* LaAu2Ga2 (I4/mmm): DFT-r2SCAN mean Bader basin volume (La) 22.5 Å³, mean Bader basin volume (Au) 24.1 Å³, mean Bader basin volume (Ga) 16.8 Å³
* rhombohedral Ba3 Ir1 K3 O8 (R$\bar{3}$m): DFT-r2SCAN mean Bader basin volume (K) 20.0 Å³, mean Bader basin volume (Ba) 25.3 Å³, mean Bader basin volume (Ir) 10.7 Å³, mean Bader basin volume (O) 16.4 Å³
* triclinic C$_{18}$H$_{22}$NiO$_{14}$ (P$\bar{1}$): r2SCAN+rVV10 mean Bader basin volume (Ni) 8.8 Å³, mean Bader basin volume (H) 4.1 Å³, mean Bader basin volume (C) 8.7 Å³, mean Bader basin volume (O) 15.5 Å³
* tetragonal Au1 Np1 O6 Rb2 (I4/mmm): DFT-r2SCAN mean Bader basin volume (Rb) 23.8 Å³, mean Bader basin volume (Au) 18.1 Å³, mean Bader basin volume (Np) 13.1 Å³, mean Bader basin volume (O) 14.4 Å³
* cubic Fe5 Si3 (Im$\bar{3}$m): DFT-r2SCAN mean Bader basin volume (Fe) 10.4 Å³, mean Bader basin volume (Si) 10.3 Å³
* cubic Cu1 Ga1 Ir1 V1 (F$\bar{4}$3m): DFT-r2SCAN mean Bader basin volume (V) 9.5 Å³, mean Bader basin volume (Ir) 20.5 Å³, mean Bader basin volume (Cu) 11.7 Å³, mean Bader basin volume (Ga) 11.7 Å³
* tetragonal Ni12 Sn3 Zn1 (P4/mmm): DFT-r2SCAN mean Bader basin volume (Ni) 11.7 Å³, mean Bader basin volume (Zn) 10.6 Å³, mean Bader basin volume (Sn) 14.7 Å³
* orthorhombic Cd1 Cr2 S1 Se3 (Imm2): DFT-r2SCAN mean Bader basin volume (Cd) 21.2 Å³, mean Bader basin volume (Cr) 10.7 Å³, mean Bader basin volume (Se) 28.1 Å³, mean Bader basin volume (S) 25.2 Å³